DFT results

compound, symmetry, system, theory, result
WMoPt2, I4/mmm, -, r²SCAN+SOC, calculated band-gap energy 0.0 eV
MgHgSn2P4, I-4, +0.8% uniaxial strain along [001], MACE-MPA-0 (machine-learned potential), average volume per atom 26 Å³ per atom